DFT results

rev-vdW-DF2 predicts that Mg5Cu3 [Cmmm] has a calculated band gap E_g of 0.00 eV.
LC-ωPBE predicts that AgGa2PSe2 [I-4m2] has a calculated band gap E_g of 6.06 eV.
r2SCAN-L predicts that SrLiO2 [P4/mmm] has a calculated band gap E_g of 0.00 eV.
HSE06+D3(BJ) gives Ga2 S4 Te1 [#12] a calculated band gap E_g of 2.09 eV.
PBEsol gives Cd2 In2 S8 Zn3 [#22] (biaxially strained by -1.2% in the (001) plane) a calculated band gap E_g of 1.27 eV.
HSE06 predicts that Ag2 Ba1 F8 Ti1 [#10] (2 GPa) has a calculated band gap E_g of 3.56 eV.
PBE0 gives sphalerite-type CdSe (uniaxial strain ∥ [110]: -1.5%) a calculated band gap E_g of 2.10 eV. Measurements on unstrained CdSe (sphalerite, F-43m) find a band gap of 1.7 eV (300 K, direct).
LDA gives Zn2STe [P-4m2] a calculated band gap E_g of 0.88 eV. As measured, ZnS0.5Te0.5 (alloy) has a band gap of 2.36 eV.
r2SCAN predicts that TaWV2S8 [Pmm2] (+1.6% biaxial strain in the (010) plane) has a calculated band gap E_g of 0.00 eV.
MGGAC gives rhombohedral Al4C3 [#166] a calculated band gap E_g of 2.06 eV. In the lab, it shows a band gap of 2.0 eV (approximate value).
DD-PBE0 predicts that Al1 B2 Ga1 N4 [#38] (biaxially strained by -0.8% in the (001) plane) has a calculated band gap E_g of 4.65 eV.
HSE06 predicts that Sr2ZnBi2 [Cmc21] has a calculated band gap E_g of 0.38 eV.
r2SCAN predicts that zinc blende SrO has a calculated band gap E_g of 2.88 eV. In the lab, SrO (Fm-3m) shows a band gap of 5.7 eV.
HSE06+D3(BJ) gives Hf1 Pt2 S10 Ta2 [#12] (biaxially strained by -0.75% in the (100) plane) a calculated band gap E_g of 0.00 eV.
LDA predicts that As1 N3 Sc4 [#221] has a calculated band gap E_g of 0.00 eV.
r2SCAN predicts that Mn1 Te1 [#216] (at the lattice parameters of MgTe) has a calculated band gap E_g of 0.90 eV. Experimentally, Mn1 Te1 (zincblende, F-43m) has a band gap of 3.2 eV (film, metastable, MBE-grown).